Pb3Cu2O4 (Im-3m) by r²SCAN+U -> volumetric mass density 5.88 g/cm3
BaLa4O6 (Cmcm, no. 63) by r2SCAN meta-GGA -> volumetric mass density 6.65 g/cm3, ΔE vs. competing phases 106 meV/atom, cohesion energy 6.41 eV/atom, D(E_F) 0.23 per eV per atom
In8GeO8 (Fm-3m, no. 225) by DFT (PBEsol) -> volumetric mass density 6.44 g/cm3, ΔE vs. competing phases 152 meV/atom, D(E_F) 0.48 per eV per atom
MnPo (P6_3/mmc, no. 194) by r2SCAN meta-GGA -> volumetric mass density 8.14 g/cm3, ΔE vs. competing phases -59 meV/atom, cohesion energy 2.99 eV/atom
BiAl2Sn3P2S12Br (P1) by r²SCAN+rVV10 -> volumetric mass density 3.38 g/cm3, cohesion energy 3.71 eV/atom
Ti2NbC2 (C2/c) by r2SCAN meta-GGA -> volumetric mass density 5.63 g/cm3, ΔE vs. competing phases 62 meV/atom, cohesion energy 6.98 eV/atom, D(E_F) 0.45 per eV per atom
Ra6Pt2TlBi (Pmn2_1, no. 31) by r²SCAN+rVV10 -> volumetric mass density 8.44 g/cm3, ΔE vs. competing phases 30 meV/atom, cohesion energy 3.38 eV/atom, D(E_F) 0.36 per eV per atom
K2MgAu2 (Immm) by r²SCAN+rVV10 -> volumetric mass density 5.87 g/cm3, ΔE vs. competing phases 98 meV/atom, cohesion energy 2.51 eV/atom, D(E_F) 0.37 per eV per atom
FePd2Cu (P4/mmm, no. 123) by r2SCAN meta-GGA -> volumetric mass density 10.19 g/cm3, ΔE vs. competing phases 23 meV/atom, cohesion energy 4.33 eV/atom, D(E_F) 0.52 per eV per atom
rhombohedral bismuth ferrite by r²SCAN+U -> volumetric mass density 8.30 g/cm3, ΔE vs. competing phases 4 meV/atom; vs experiment: density = 8.4 g/cm³
Pd3PtHg4 (I4/mmm, no. 139) by r2SCAN meta-GGA -> volumetric mass density 15.58 g/cm3, ΔE vs. competing phases 20 meV/atom, cohesion energy 2.64 eV/atom, D(E_F) 0.23 per eV per atom
TeO (P42/mmc) by r2SCAN meta-GGA -> volumetric mass density 6.34 g/cm3, ΔE vs. competing phases 594 meV/atom, cohesion energy 2.75 eV/atom, D(E_F) 0.49 per eV per atom; vs experiment: TeO (amorphous): density = 5.68 g/cm³
AlVWO6 (Pbcn, no. 60) by r²SCAN+U -> volumetric mass density 6.58 g/cm3, ΔE vs. competing phases 24 meV/atom
ThNiPb (F-43m, no. 216) by r2SCAN meta-GGA -> volumetric mass density 11.37 g/cm3, ΔE vs. competing phases -102 meV/atom, cohesion energy 5.04 eV/atom
InSbSe (P3m1, no. 156) by r²SCAN+rVV10 -> volumetric mass density 5.55 g/cm3, ΔE vs. competing phases 27 meV/atom, cohesion energy 3.12 eV/atom
fülöppite Pb3Sb8S15 by r²SCAN+rVV10 -> volumetric mass density 5.11 g/cm3, ΔE vs. competing phases -1 meV/atom, cohesion energy 3.40 eV/atom; vs experiment: density = 5.22 g/cm³ (fülöppite, measured specific gravity)